First-principles data

compound & space group & case & theory & remark & result \\
\hline
Pt3S4Te2 & C2/m & Sb substituting for Te, 1 in 6 & LDA & - & computed E$_{gap}$ (HOMO-LUMO) 0.000 eV \\
BiPd$_8$Pt$_2$ & C2/m & - & HSE06 & doubtful: it includes the strain energy of another functional's geometry & formation energy from the elements -0.20 eV atom⁻¹ \\
SiGeC$_3$ & Cm & - & optB86b-vdW & doubtful: it includes the strain energy of another functional's geometry & formation energy from the elements 0.40 eV atom⁻¹ \\
Ga3PAs2 & C2 & (100) surface, 17.8 Å film & HSE06 & - & computed E$_g$ 1.57 eV \\